Simulation summary

- HfSnO4, thin film exposing the (001) face, around 10 Å in thickness, indices relative to the ordered structure's axes: DFT (PBEsol) E_vac − E_VBM 6.79 eV
- InAl2NAs2, (11-20) film, about 8 Å thick (on the ordered crystal's own axes), with P for the outermost As: HISS (remark: doubtful: the k-points may have missed a band edge, or a crossing of bands) E_vac − E_VBM 6.10 eV